DFT results

[LAK with a full core hole on r2SCAN geometries] amorphous InGaZnO4 of low density (4.75 g/cm³), O atom (neighbours Ga at 1.83 Å (which has 4 O), Zn at 2.00 Å (4 O), In at 2.08 Å (5 O)), defect-free, quenched sample 1, 1 eV broadening, energy scale calibrated to ZnO's measured peak (remark: such values missed their lab check; a learned potential made the glass): oxygen K-edge photoabsorption onset (defined by σ reaching 0.25 Mb) = 531.38 eV, intensity-weighted mean energy of the O K-edge absorption (528–548 eV) = 538.54 eV, 1st peak energy in O K-XANES (of 3 peaks) = 534.8 eV, absorption peak position E_peak at the O K edge (peak 2 of 3) = 540.7 eV, O K-edge absorption peak energy (3rd of 3 peaks) = 546.2 eV